Simulation summary

an isolated pair of neutral He and W atoms, lowest electronic state found, the interaction energy over the bare nuclei's repulsion by scalar-relativistic r²SCAN (remark: not checked against measurements) => ratio of the interatomic potential to the unscreened nuclear Coulomb repulsion at 0.35 Å 0.111, ratio of the interatomic potential to the unscreened nuclear Coulomb repulsion at 0.4 Å 0.0894, ratio of the interatomic potential to the unscreened nuclear Coulomb repulsion at 0.45 Å 0.0727, ratio of the interatomic potential to the unscreened nuclear Coulomb repulsion at 0.5 Å 0.0593